Calculated properties

At the DFT-r2SCAN level, HfNi$_{2}$Zn$_{3}$ (space group P6/mmm) shows a theoretical band gap of 0.00 eV.
According to DFT-HSE06, Bi$_{2}$Mo$_{3}$O$_{12}$ (space group Pba2) has a theoretical band gap of 4.56 eV. Measurements on Bi2Mo3O12 (P21/c) find a band gap of 2.88 eV.
At the DFT-HSE06 level, Rb$_{2}$PbBr$_{4}$ (space group Pbam) shows a theoretical band gap of 3.66 eV.
According to DFT-HSE06, Ca$_{2}$C$_{3}$ (space group Pa-3) has a theoretical band gap of 2.98 eV.
According to DFT-r2SCAN, FePtP$_{6}$ (space group P2/c) has a theoretical band gap of 0.12 eV.
At the r2SCAN+rVV10 level, Li3TaSe4 (space group I-43m) shows a theoretical band gap of 1.61 eV.
According to DFT-r2SCAN, TaW$_{3}$N$_{6}$ (space group Pmn2$_{1}$) has a theoretical band gap of 0.00 eV.
At the r2SCAN+U level, Cu2Ni4(TeO6)(TeO3)2 (space group P21212) shows a theoretical band gap of 1.64 eV.
At the HSEsol level, BaPbTe$_{2}$ (space group R-3m) shows a theoretical band gap of 2.16 eV.
At the DFT-HSE06 level, SrC$_{2}$ (space group C2/m) shows a theoretical band gap of 3.72 eV.
At the r2SCAN+rVV10 level, Bi$_{4}$Sb$_{3}$Br$_{21}$ (space group R-3) shows a theoretical band gap of 2.77 eV.
At the DFT-HSE06 level, AgMgZnAlTe$_{4}$ (space group I-4) shows a theoretical band gap of 2.40 eV.